DFT results

1. orthorhombic indium gallium arsenide (In2GaAs3) in #44, on the lattice of In2GaP3: HSE calculated Eg 1.39 eV
2. monoclinic Ge2Si in #12, +1% biaxial strain in the (010) plane, other dimensions held: GGA-PBEsol calculated Eg 0.22 eV
3. orthorhombic potassium metastannate in #62, +4.5% biaxial strain in the (100) plane: GGA-PBEsol direction-averaged in-plane stress σip (positive for tension) 3.558 GPa
4. hcp Hf in P63/mmc, -1% uniaxial strain along [11-20]: r²SCAN a 3.193 Å, length of lattice vector c 5.045 Å, volumetric mass density 13.40 g cm⁻³, average nearest-neighbor distance 3.116 Å, shortest bond length from Hf to its first coordination sphere 3.116 Å, maximum distance from Hf to its first-shell neighbors 3.193 Å [lab value: unstrained Hf (hcp, P63/mmc): a = 3.2, c = 5.08 Å, density 13.1 g/cm³ (293 K)]
5. LuYTa2O8 in C2: SevenNet-l3i5+D3(BJ) (machine-learned potential) VRH shear modulus G 72.82 GPa, VRH Young's modulus 189.5 GPa
6. trigonal hafnium chromium nitride (Hf2CrN3) in #164: PET-OMat-S (machine-learned potential) (remark: not the ground state) average volume per atom 10.6 Å³ per atom
7. hexagonal erbium cobalt boride (ErCo4B) in #191: GGA-PBE average volume per atom 12.2 Å³ per atom
8. trigonal tantalum ruthenium nitride (TaRu3N4) in #164: GGA-PBE calculated Eg 0.00 eV